DFT results

Compound & Symmetry & Functional & Average bond length from Pb to its 2 closest atoms [angstrom] \\
\hline
SnPb5SiO8 & Imm2 & DFT (r2SCAN) & 2.182 \\